Calculated properties

Task: estimate the r2SCAN result for KH2PO4 [Fdd2].
Answer: elastic modulus c44 13.4 GPa, elastic modulus c55 12.7 GPa and elastic modulus c66 45.1 GPa

Task: estimate the r2SCAN+U+rVV10 result for K2LiCu2Cl6 [C2/m].
Answer: DOS at EF 0.37 per eV per atom

Q: What does r2SCAN+U give for Ca2ZrVO6 [P21/c]?
A: The elastic modulus c44 is 98.1 GPa, the elastic modulus c55 is 84.6 GPa, the elastic modulus c66 is 110 GPa, the elastic modulus c15 is -4.1 GPa, the elastic modulus c25 is 3.0 GPa and the elastic modulus c35 is -4.7 GPa.

Task: estimate the r2SCAN+rVV10 result for K2NaSnAs2 [Ibam].
Answer: density of states at the Fermi level with spin-orbit coupling 0.26 per eV per atom

Q: What does r2SCAN give for Sc2CoZn [Cmcm]?
A: The minimum Sc–Co interatomic distance is 2.77 Å and the minimum Sc–Zn interatomic distance is 2.78 Å.

Task: estimate the r2SCAN+rVV10 result for CaIn2UTe4 [P2/m].
Answer: formation enthalpy -0.90 eV/atom

Q: What does r2SCAN+rVV10 give for C9H8N2O6 [P-1]?
A: The computed minimum direct energy gap is 2.18 eV.

Q: What does r2SCAN give for AgInHfS4 [Imma]?
A: The computed minimum direct energy gap is 1.00 eV and the computed band gap with SOC is 0.99 eV.

Task: estimate the r2SCAN+rVV10 result for Au3Bi5Sb [P31m].
Answer: density of states at the Fermi level with spin-orbit coupling 0.50 per eV per atom

Q: What does r2SCAN+rVV10 give for Sr6Sb3O2 [I4/mmm]?
A: The electric field gradient (EFG) Vzz at oxygen nuclei is -0.30 ×10²¹ V/m², the quadrupole asymmetry parameter for oxygen is 0.00, the O quadrupolar coupling constant CQ (absolute value) is 0.189 MHz and the highest pure quadrupole resonance frequency of oxygen is 0.057 MHz.

Task: estimate the r2SCAN result for Sc2Pt3In [P-3m1].
Answer: density of states at the Fermi level with spin-orbit coupling 0.47 per eV per atom

Q: What does r2SCAN give for Sm4MgRh [F-43m]?
A: The real permittivity ε′ at 633 nm is -0.41 and the absorptive part ε2 of the complex permittivity for 633 nm light is 22.

Task: estimate the r2SCAN+rVV10 result for CsNb2PS10 [Pc].
Answer: number of 5p electrons per cesium atom in filled states 6.0, centroid of the occupied Cs 5p PDOS (E_VBM = 0) -8.22 eV, number of 4d electrons per niobium atom in filled states 4.0, number of 3p electrons per phosphorus atom in filled states 2.8, number of 3p electrons per sulfur atom in filled states 4.4 and centroid of the occupied S 3p PDOS (E_VBM = 0) -3.57 eV

Q: What does r2SCAN give for LiAcRuH6 [P-6m2]?
A: The hole effective mass in the ab plane is 2.7 m_e and the hole effective mass along the c axis is 1.2 m_e.

Task: estimate the HSE06 result for K4NiP2S8 [P-1].
Answer: computed bandgap energy 3.02 eV

Task: estimate the r2SCAN+rVV10 result for Rb2NaEuBr6 [Fm-3m].
Answer: CBM effective mass 5.60 m_e